Simulation summary

1. polar orthorhombic (Pca2_1) Hf0.5Zr0.5O2, Mg on 3.12% of cation sites, compensating O vacancies on 1.56% of O sites, uncompensated O vacancies on 1.56% of O sites, relaxed lattice parameters and positions (zero stress), one Zr16Hf15MgO62 SQS, no configurational averaging: DFT (r2SCAN) (remark: not checked against measurements) lattice constant a 5.243 Å, lattice constant b 5.052 Å, lattice constant c 5.084 Å
2. hydroxylated α-quartz SiO2(0001) with 9.7 geminal Si–OH per nm², band of the symmetric C-H stretch of CH3 bonded to Si (3 modes per cell) at the reacting site after the step O-H* + SiMe3(NMe2) → O-SiMe3* + HNMe2, cell area 1.4 nm²: r2SCAN+rVV10 (remark: the product may have lower forms) mean length of the stretching bonds 1.094 Å, Cartesian force constant between the bond's two atoms (along the bond) 30.1 eV/Å²